First-principles data

r²SCAN+SOC predicts that tetragonal AgAsTe2Y2 in I-4m2, #119 has a formation energy per atom of -1.03 eV/atom.
r²SCAN predicts that cubic F6PbTi in Fm-3m, #225 (+1.5% uniaxial strain along [001]) has a theoretical E_g of 4.29 eV.